| compound | symmetry | system | functional | remark | result |
|---|---|---|---|---|---|
| amorphous InGaZnO_x (In/Ga/Zn molar ratio 3/1/2) | - | O atom (bonded to 1 In, 1 Ga and 1 Zn at 1.84 to 2.09 Å), undefected host, quenched structure no. 1 | LAK on r2SCAN geometries | such values missed their lab check; a learned potential made the glass | ¹⁷O C_Q 5.18 MHz |
| CH3CHCH2 adsorbed on Al/Rh-terminated RhAl(110) | - | - | rev-vdW-DF2 | - | change in zero-point vibrational energy (ZPVE) upon adsorption 0.04 eV; adsorbate net charge from Bader charge analysis -0.14 e; adsorbate-induced work function change, one adsorbate per 1.01 nm² -0.60 eV; highest harmonic vibrational frequency of the adsorbate 3073 1/cm |
| monoclinic HfO₂ | - | Ag interstitial defect, net spin moment: 1 μB for charge +2, 0 μB for charge +1 | HISS | one vibration describes it poorly; such values missed their lab check | Huang–Rhys factor on the q = +2 potential energy surface, starting from the q = +1 structure 94; 1D effective phonon energy ħΩ, charge +2, +2/+1 CCD 14 meV; Huang–Rhys factor on the q = +1 potential energy surface, starting from the q = +2 structure 87; 1D effective phonon energy ħΩ, charge +1, +2/+1 CCD 16 meV; 0 K emission peak width (FWHM) for capture of a CBM electron by the +2 charge state 0.41 eV |
| Li₂Tl | Cmcm, No. 63 | crystal structure from r2SCAN, cell edges a, c, b in order of increasing length | r2SCAN+SOC | - | ρ₀λ product along a (constant mean free path approximation) 16.1 ×10⁻¹⁶ Ω m²; resistivity–mean free path product for transport along b, constant-λ approximation 28.8 ×10⁻¹⁶ Ω m²; ρ₀λ product along c (constant mean free path approximation) 13.1 ×10⁻¹⁶ Ω m²; constant-mean-free-path ρλ (harmonic mean over the three principal axes) 17.3 ×10⁻¹⁶ Ω m² |
| ZrO₂:Ti (Pca2₁, Ti on 6.25% of cation sites) | - | ε_xx = ε_yy = -2% referred to the polar phase's (111) plane, this phase's own lowest-energy orientation, one SQS realization, Zr₃₀Ti₂O₆₄ | r2SCAN+rVV10 | - | mean Bader charge on Ti atoms 2.35 e; mean Bader charge on Zr atoms 2.69 e; mean Bader charge on O atoms -1.33 e |
| an O vacancy with added 2 F near the interface of amorphous Al2O3 on amorphous SiO2 | - | 1.2 Å into the amorphous Al2O3 from interface 1 | HSE | one site in one model; includes a wider rearrangement of the stack; not checked against measurements | E_b relative to 2 free F atoms (positive if bound), at fixed charge q = 0 13.02 eV; energy released on binding 2 free F atoms, for E_F = E_CBM of amorphous Al₂O₃ 13.02 eV |
| amorphous InGaZnO_x (In/Ga/Zn molar ratio 2/2/1) | - | O atom (bonded to 1 In and 2 Ga; 2.60 Å from the defect) at interstitial H (charge -1; as H on metal; nearest metals Ga at 1.5 Å, Ga at 2.5 Å, In at 2.6 Å, In at 3.0 Å and In at 3.1 Å) | HSE06 on r2SCAN geometries | such values missed their lab check; a learned potential made the glass; usually not the lowest form at this charge; includes a lasting rearrangement of the glass | ¹⁷O C_Q 4.97 MHz |
| (001)-oriented polar orthorhombic Hf₀.₅Zr₀.₅O₂ (space group Pca2_1) between short-circuited titanium-terminated TiN(111) electrodes | - | 8 cation layers thick, ordered alloy, rock-salt TiN strained to match the film, abrupt interfaces, single domain, polarization referenced to cubic fluorite, 1/2 extra F per outermost cation at the top interface, polarization pointing away from that interface | PBEsol on r2SCAN+rVV10 geometries | the same calculation in HSE06 missed its lab check | Φ_n (P pointing away from the interface) 0.47 eV; electron injection barrier at the electrode to which the polarization points 0.47 eV; hole injection barrier at the electrode from which the polarization points away 3.56 eV; depth of the valence-band maximum below the electrode Fermi level (P toward the interface) 3.56 eV |
| gaseous ReOF4⁺ | - | cation of: tetrafluorooxorhenium | ωB97M-V//ωB97X-D3(BJ) | - | spin multiplicity of the ground state 1 |
| V adatom on free-standing monovacancy graphene (one C atom missing) | - | - | RPBE on r2SCAN+rVV10 geometries | the same calculation in r2SCAN+rVV10 missed its lab check | maximum binding energy over all sites, relative to the free atom (positive = bound) 6.70 eV; penetration transition-state energy vs. free atom -3.56 eV; energy at the most stable site relative to an adatom on the pristine sheet -6.05 eV; energy of the penetration transition state referenced to the adatom on the pristine sheet -2.91 eV |
| uncovered, distorted (100) face of TaN in its cubic phase | - | Cl atom (bonded to Ta of the surface) of reacted ClF3 (split into Cl (on Ta) and 3 × F (on Ta)), at a coverage of 0.65/nm² | PBEsol ΔSCF on r2SCAN+rVV10 geometries | its lab check passed, but had no case like this; the thin slab distorts; the surface is metastable, as it has a lower form; the slab is probably too thin, so it may be 0.4 eV off; other products may be lower | Cl 2p3/2 core-level binding energy relative to E_F (calibrated against one experimental peak) 198.28 eV |
| isolated neutral N–Mg atom pair | - | lowest state identified, negative values mean the magnesium end is negative | scalar-relativistic r2SCAN | - | μ(R = 0.07 Å) 5.46 D; μ(R = 0.1 Å) 6.26 D; μ(R = 0.125 Å) 3.97 D; μ(R = 0.15 Å) -0.51 D; μ(R = 0.2 Å) -0.91 D; μ(R = 0.25 Å) -1.78 D |
| F atom transfer from adsorbed SiH₃F to the Si-terminated C54-TiSi₂(111) surface, leaving SiH₃* | - | - | optB88-vdW//rev-vdW-DF2 | not checked against measurements | ΔE of reaction with adsorbates at infinite separation -0.02 eV |
| O-precovered Ru(0001) (0.25 ML, hcp sites, 2×2) | - | N atom (in H3N2; bonded to 2 H and N, and to Ru of the surface) of the adsorbed product of the step N2H4 → NHNH2* + H* (N2H4 dissociates at a bond to H), at a coverage of 0.99/nm² | r2SCAN ΔSCF on r2SCAN+rVV10 geometries | the product may have lower forms | N 1s core-level binding energy relative to E_F (calibrated against one experimental peak) 400.58 eV |
| amorphous InGaO_x (In/Ga = 1/2) | - | O atom (bonded to 2 In and 2 Ga at 1.88 to 2.39 Å), undefected host, quenched structure no. 1 | r2SCAN with semicore states | such values missed their lab check; a learned potential made the glass | ¹⁷O C_Q -2.74 MHz |
| gaseous RhOBr⁻ | - | quartet, anion of: bromooxorhodium | PBE0-D3(BJ)//ωB97X-D3(BJ) | the doublet is spin-contaminated, so the true gap may differ much | electronic energy of the doublet relative to the quartet 0.27 eV |
| Si(111) surface with each topmost Si atom bonded to one Br atom | - | etch step (*Si)3SiBr + HF(g) → (*Si)3SiF + HBr(g) (HF replacing Br), 1.15 nm² slab model | HSE06-D3(BJ)//r2SCAN+rVV10 | its k-points omit Γ, so the gap may be too wide | calculated electronic band gap of the thin slab prior to the step, with surface states included 1.71 eV; slab HOMO energy vs. vacuum before the reaction step -6.01 eV; slab conduction band minimum (CBM) including surface states, relative to vacuum, before reaction -4.29 eV; calculated E_g of the thin slab at the TS, surface states included 1.72 eV; calculated post-step slab gap (thin slab, incl. surface states, free of gaseous products) 1.73 eV; highest occupied eigenvalue of the reacted slab, referenced to the vacuum level, with no gas-phase products present -6.11 eV |
| Mo(111) with one Mo atom 0.7 Å below the surface replaced by Cu | - | - | rev-vdW-DF2 | this method missed its lab check on pure metals; reference state: run without spin, though it may be magnetic | seg. energy (ref. like site at depth 5.2 Å, negative favors this site) -1.02 eV |
| freestanding (001)-oriented ZrO₂ thin film 6 cation layers thick, cut from the ferroelectric orthorhombic Pca2_1 phase | - | polar axis ∥ c, per 1×2 cell (53 Å²): 2 adsorbed OH⁻ (+P face), 2 adsorbed H⁺ (−P face), 1 Si_Zr (outermost cation layer, +P face) | r2SCAN+rVV10 | not checked against measurements; sensitive to the arrangement of H | change in vacuum-level offset upon doping (positive-polarization face minus negative-polarization face) -0.04 eV |
| organosilicate glass (SiCOH) with two methyl groups to three Si (modelled as Si27C18O45H54) | - | reaction Si-O + HBr → Si-Br + H-O of one molecule with one Si-O bond, at one 1.65 Å bond picked for a low transition state, with the attacked Si bonded to 3 O and 1 C, and the leaving O to 2 Si at an angle of 127° to the bond | PBE0-D3(BJ) on r2SCAN+rVV10 geometries | barely checked against measurements; the glass is a bond-switching model; probably about 0.2 eV too low, to judge by coupled cluster on molecules | transition-state energy relative to the gas-phase molecule and pristine glass 0.70 eV; activation energy relative to the molecule's lowest-energy state next to the bond 0.84 eV |
| amorphous-phase InGaZnO₄ | - | O atom (of a hydroxyl; neighbours Ga at 1.96 Å (which has 5 O), Zn at 2.07 Å (5 O), In at 2.55 Å (5 O); H at 1.000 Å; 1.0 Å from the defect) at interstitial H (charge -1; as a hydroxyl; nearest metals Ga at 2.6 Å, Zn at 2.6 Å, Zn at 2.8 Å, In at 2.9 Å and In at 3.1 Å) | r²SCAN | such values missed their lab check; a learned potential made the glass; metals trap two of the electrons, and in HSE06 such forms are almost never as stable as charge +1 | ¹⁷O C_Q -4.19 MHz; electric-field-gradient (EFG) asymmetry η 0.72 |
| amorphous InGaZnO_x (In/Ga/Zn molar ratio 5/1/3) | - | O atom (bonded to 2 In and 1 Ga; 3.94 Å from the defect) at interstitial H (charge -1; as H on metal; nearest metals Zn at 1.7 Å, Ga at 1.7 Å, Zn at 2.8 Å, Zn at 2.9 Å and Ga at 3.1 Å) | r²SCAN | such values missed their lab check; a learned potential made the glass; usually not the lowest form at this charge; includes a lasting rearrangement of the glass | ¹⁷O C_Q 5.87 MHz; electric-field-gradient (EFG) asymmetry η 0.43 |
| 4H-CSi | P6₃mc, No. 186 | Fe replacing Si, 4H polytype, charge -2, spin 2, on the hexagonal site of Si, about Cs symmetry, nucleus: Fe with 4 C at 2.04 to 2.05 Å, part of the defect and with the most spin | DD-PBE0 on HSE06 geometries | transition-metal guests' couplings missed their lab check; sensitive to the k-mesh; the orbital term is left out, and may be large | isotropic hyperfine constant a of iron-57 -9.43 MHz; axial component T of the ⁵⁷Fe hyperfine tensor (A∥ = a_iso + 2T) 5.17 MHz |
| gaseous ZrO | - | name: zirconium monoxide | ωB97M-V//ωB97X-D3(BJ) | a ground state's spin is unsure; spin-contaminated | spin multiplicity of the ground state 1 |